Within TASK on r2SCAN geometries, Zr-substituted R3m InGaZnO4 (In-site fraction 4%, dopant density 4.9×10²⁰ cm⁻³) (crystal with Ga and Zn in separate layers, periodic array of neutral dopants, at the undoped r2SCAN lattice, no spin-orbit coupling) (remark: not checked against measurements) is found to have a band velocity relative to the undoped band's (corrected for the array's band folding, at the Fermi surface) of 1, a spectral weight kept by the unfolded band (at the Fermi surface) of 99 %, a share of the band on Zr (at the Fermi surface) of 0.2 % and a share of the band on the replaced atom before doping (at the Fermi surface) of 1.1 %.
The Pt_Si–Te_Si center in silicon (Si) (net spin 0 μB at charge +2 and 1 μB at charge +1) was studied in HSE06 hybrid DFT (remark: such energies were too low in their lab check), where its vertical emission energy if radiative (electron capture at charge +2) equals 0.75 eV, its vertical photoionization energy (electron release from charge +1) equals 1.02 eV, its vertical emission energy if radiative (hole capture at charge +1) equals 0.12 eV and its vertical photoionization energy (hole release from charge +2) equals 0.39 eV.
Within r2SCAN meta-GGA, interstitial H near the interface of Hf0.5Zr0.5O2/SiO2 on Si(001) (3.1 Å into the amorphous Hf0.5Zr0.5O2 from interface 2, the first interface of SiO2 with Hf0.5Zr0.5O2, bonded to 1 O at charge +1, bonded to 2 Hf + 1 Zr at charge -1) (remark: one site in one model; the glass itself may hold the carrier; the same calculation in HSE06 missed its lab check) is found to have a transition level above valence band of Si (+1/-1) of 0.74 eV.
Within ωB97M-V//ωB97X-D3(BJ), the gas-phase dissociation Hf(NMe2)3(OMe)⁺ → Hf(NMe2)2(OMe) + NMe2⁺ (rearranged) (remark: not checked against measurements) is found to have a dissociation energy at 0 K of 2.83 eV.
SiC in F-43m (in shear on (001) along [100], other stresses relaxed) was studied in r2SCAN meta-GGA, where its distance between the Si-C neighbours that the load stretches most (at 0% shear strain) equals 1.886 Å, its distance between the Si-C neighbours that the load stretches most (at 1.4% shear strain) equals 1.892 Å, its distance between the Si-C neighbours that the load stretches most (at 3.5% shear strain) equals 1.901 Å, its distance between the Si-C neighbours that the load stretches most (at 7% shear strain) equals 1.917 Å, its distance between the Si-C neighbours that the load stretches most (at 10.5% shear strain) equals 1.936 Å and its distance between the Si-C neighbours that the load stretches most (at 14% shear strain) equals 1.956 Å.
Within PBEsol on HSE06 geometries, a regular Si atom (as a self-trapping site) (charge -2; 1.0 Å into the amorphous Si3N4 from the interface; nearest its centre are Si at 0.0 Å, O at 1.6 Å and O at 1.6 Å) in a stack of SiO2 film on Si3N4 (remark: atoms' shifts narrowly missed their lab check; one small model of the interface; a lower structure may be missing) is found to have an initial-state Si 2p binding-energy shift caused by the defect (one atom 3.0 Å from the defect's centre, the lower in value of 2 sorts there) of -2.38 eV, an initial-state Si 2p binding-energy shift caused by the defect (one atom 3.0 Å from the defect's centre, the higher in value of 2 sorts there) of -0.90 eV, an initial-state N 1s binding-energy shift caused by the defect (one atom 3.1 Å from the defect's centre) of -1.04 eV, an initial-state Si 2p binding-energy shift caused by the defect (one atom 3.1 Å from the defect's centre) of -1.77 eV, an initial-state O 1s binding-energy shift caused by the defect (one atom 3.3 Å from the defect's centre) of -0.94 eV and an initial-state O 1s binding-energy shift caused by the defect (one atom 3.4 Å from the defect's centre) of -1.11 eV.
an m-ZrO2 (001) slab in vacuum (P21/c, 6 cation layers) (2×1 cell, bare, doped with 2 N for O and 1 O vacancy per 54 Å² cell, dopants in the outermost cation layer) was studied in LDA on r2SCAN+rVV10 geometries (remark: not checked against measurements), where its solution energy (taking up NH3 and giving off H2O) equals 2.444 eV per N and its change on doping in the vacuum-level step (face near the dopants minus far face) equals -0.66 eV.
Fe on Hf's site in HfZrO4 in Pc (polar orthorhombic phase, Hf and Zr in alternate (001) planes, charge +1, spin 5/2, about C1 symmetry, nucleus: Hf with 7 O at 2.02 to 2.29 Å, 4.07 Å from the atom with the most spin) was studied in PBEsol on HSE06 geometries (remark: a lower, rearranged state exists; not a gapped ground state in this method), where its net spin on the atom (in its Voronoi cell) equals -0.007 electrons.